| Crystal | Case | Theory | Remark | Result |
|---|---|---|---|---|
| Al(acac) adsorbed on Ru(10-15) | acac: acetylacetonate | rev-vdW-DF2 | - | shortest bond from adsorbate Al to surface Ru 2.57 Å; shortest bond from adsorbate C to surface Ru 2.18 Å; shortest bond from adsorbate O to surface Ru 2.12 Å; longest C-C bond length within the adsorbate 1.50 Å; longest Al-O bond length within the adsorbate 1.92 Å; longest C-O bond length within the adsorbate 1.38 Å |
| InGaZnO₄ in a low-density amorphous state at 4.75 g/cm³ | Ga atom (bonded to 4 O; 3.67 Å from the defect) (the higher in shift of 2 such) at an O vacancy holding one H (charge +1; as H on metal; the missing O was bonded to 2 In, 1 Ga and 1 Zn; nearest metals Ga at 2.0 Å, In at 2.0 Å, In at 2.5 Å, Zn at 2.8 Å and Zn at 3.5 Å) | r²SCAN | not checked against measurements; a learned potential made the glass; without the cell's charged background, about 0.2 eV higher per unit of positive charge; with the core hole its sign may differ | initial-state Ga 1s binding-energy shift (relative to its element's mean in the defect-free film) 0.15 eV; initial-state Ga 1s binding-energy shift (relative to the same atom without the defect) 0.06 eV |
| H adsorbed on clean NiAl(110), coverage 26.0 nm⁻² | lateral cell area of 0.92 nm² | r²SCAN+rVV10 | a rebuilt layer, which a real surface needn't reach; from a provisional projection | mean ICOHP of the intact back bonds to Al before the modification (surface Ni bonded to 1 H of the added atoms) -1.26 eV; mean ICOHP of the intact back bonds to Al after the modification (surface Ni bonded to 1 H of the added atoms) -1.28 eV |
| Ta_4 adsorbed on pristine β-Mo₂N(001) | - | PBEsol | the same calculation in r2SCAN+rVV10 missed its lab check; reactions weren't searched for, so a lower one may exist | energy of a form that breaks surface bonds, relative to the lowest intact form -0.87 eV |
| H interstitial in amorphous In₂O₃ | 180-atom model no. 2 | DD-PBE0 + transition-state theory with r²SCAN prefactors | a learned potential made the glass; the activation energy is too high, to judge by measurements | activation energy of the defect's diffusivity (charge +1, 100 to 400 °C) 1.19 eV; log10 of the diffusivity's Arrhenius prefactor in cm²/s (charge +1, 100 to 400 °C) -1.7 |
| single gas-phase pair of neutral Ne and Bi atoms | lowest-lying state found, taken as positive with the positive pole at Bi | scalar-relativistic r²SCAN | - | dipole moment (3.25 Å apart) -0.23 D; dipole moment (3.5 Å apart) -0.13 D |
| amorphous oxide with a metal composition of In:Ga:Zn = 3:1:1 | Ga atom (neighbours O at 1.87, 1.90, 1.91 and 2.18 Å; H at 1.63 Å; nearest metal Zn at 2.98 Å; 1.63 Å from the defect) at an O vacancy holding one H (charge -1; as H on metal; the missing O was bonded to 3 In and 1 Ga; nearest metals Ga at 1.7 Å, In at 2.4 Å, In at 2.6 Å, In at 2.9 Å and In at 3.4 Å) | LAK ΔSCF on r²SCAN geometries | not checked against measurements; a learned potential made the glass; it may ionize in a larger cell; metals trap two of the electrons, and in HSE06 such forms are almost never as stable as charge +1; includes a lasting rearrangement of the glass; without the cell's charged background, about 0.2 eV higher per unit of positive charge | core-level Ga 2p binding-energy shift (relative to its element's mean in the defect-free film) -0.13 eV |
| Al substituting for Si at the coincidence interface of Si-terminated CoSi2(111) with β-Si3N4(0001) | one solute atom per 0.49 nm², matched at 4:1 surface cells, rotated by 0°, Si3N4 strained by -1.2% and -1.2% | r²SCAN | not checked against measurements; an idealized interface, with no sites tried inside the Si3N4 | segregation energy from a substitutional site in bulk CoSi2 (negative if bound) (most stable site) -0.34 eV |